DFT results

Crystal, Symmetry, Functional, Remark, Formation energy [eV per atom]
SSeW, "Pmma, orthorhombic", rev-vdW-DF2, doubtful: it includes the strain energy of another functional's geometry, -0.77
GeSi3Sn2, "P2_1, monoclinic", DFT-PBEsol, -, 0.17
Sc3Pd2PtSn3, P-6, DFT-r2SCAN, -, -0.96
CoMn2Ni, "I-4m2, tetragonal", PET-OMat-S (machine-learned potential), -, 0.01
Ir2SSb2Te, "P2_1, monoclinic", MACE-MPA-0+D3(BJ) (machine-learned potential), -, -0.48
As2Ga3InN2, "Cm, monoclinic", r2SCAN+D3(BJ), -, -0.02
K2AcBiTe4, P2/m, DFT-HSE06, -, -1.19
Ga2Mg5Rh4, "P-1, triclinic", DFT-r2SCAN, -, -0.54